Simulation summary

formula	symmetry	system	functional	ΔE_f [eV/atom]	observed
VRbF6	R-3	non-spin-polarized	r²SCAN	-3.08	-
Sb2S3	Pnn2	-	r²SCAN	-0.28	Sb2S3 (amorphous): formation enthalpy -35.2 kcal/mol, or -0.305 eV/atom (298 K, orange form)
InBF4	Pnma	-	r²SCAN	-2.73	-
Sr2CoO4	I4/mmm	-	r2SCAN+U	-2.27	-
CrZn3S4	P-43m	-	r²SCAN	-0.85	-
ordered CsI0.5Cl0.5O2	P4/mmm	non-spin-polarized	r²SCAN	-1.03	-
SrCuFe2O5	Cmcm	-	r2SCAN+U	-1.81	-
MgLiF3	R3c	-	r²SCAN	-3.56	-
MoBaRa2O6	C2/m	-	r²SCAN	-2.73	-
Ga2BeZnTe5	P1	non-spin-polarized	r²SCAN	-0.45	-
Si3As4O12	R3	-	PBE	-1.91	-
LiSi2BO6	P1	-	r²SCAN	-2.81	-